First-principles data

compound & symmetry & system & functional & remark & result \\
\hline
zinc-blende AlAs & F-43m & Te on As's site next to a vacancy of Al, in its lowest form at each charge & DFT-HSE06 & it may have changed its form; not checked against measurements & ΔE_f at -2% biaxial strain in the (001) plane, lowest-energy defect orientation, q = -1, E_F = E_VBM -166 meV \\
cubic gallium arsenide & - & Ga–Si defect pair (Ga_As–Si_As), in its lowest form at each charge & DFT-HSE06 & the spin is unsure; a charge isn't stable at this strain & ΔE_f at -2% biaxial strain in the (001) plane, lowest-energy defect orientation, q = +1, E_F = E_VBM 43 meV; ΔE_f at +2% biaxial strain in the (001) plane, lowest-energy defect orientation, q = +1, E_F = E_VBM -21 meV \\